Be2Al3As3I4 (space group P-421m)
functional: r2SCAN+rVV10
V/N: 27.2 A^3/atom

orthorhombic palladium monogermanide
functional: r²SCAN
crystal density: 9.21 g/cm^3
decomposition energy ΔE_d (compound minus competing phases): -27 meV per atom
cohesive energy: 4.41 eV per atom
DOS at E_F: 0.26 per eV per atom

Zr₃Hg₂H₅ (space group P4/nmm)
functional: PBEsol, harmonic
softest optical mode frequency at q = 0 in GGA-PBEsol (negative if unstable): 14 cm⁻¹
PBEsol maximum zone-center phonon frequency without the nonanalytic term: 1260 cm⁻¹
PBEsol frequency of the softest cell-doubling mode (negative values denote imaginary modes): -6 cm⁻¹
maximum phonon frequency (PBEsol): 1302 cm⁻¹

PtGaSi (space group P4/nmm), (1 0 1) facet
functional: PBE
adsorption energy of atomic hydrogen calculated with the PBE functional: -0.23 eV
DFT-PBE adsorption energy E_ads of CO: -0.54 eV
E_ads(H) − E_ads(CO) from PBE: 0.31 eV